First-principles data

thiophene adsorbed on amorphous SiO2 with 2.1 OSiMe3 and 2.1 OH per nm² (adsorbed without dissociation, 0.69/nm²) was studied in r2SCAN+rVV10 (remark: one small patch, and a learned potential made the glass; the surface is metastable, as it has a lower form), where its distortion energy of the surface on adsorption equals 0.02 eV, its adsorbate strain energy (distortion/interaction analysis) equals 0.00 eV, its interaction energy of the deformed adsorbate and surface equals -0.51 eV and its non-local dispersion part of the adsorption energy equals -0.33 eV. Within rev-vdW-DF2, an ordered monolayer of the phosphonic acid C6H7O3P (R-PO(OH)2 → RPO3* + H2, R = phenyl) on clean Ru(0001) (3.17 × 10¹⁴ molecules/cm², 1 per cell) (remark: not checked against measurements) is found to have an energy of reaction per attached molecule starting from the unfunctionalised substrate and the gas (negative if downhill) of -2.12 eV, an areal reaction energy ΔE/A (uncoated surface and gas as reference, ΔE < 0 favorable) of -6.7 eV/nm² and a work function of the bare surface of 5.35 eV.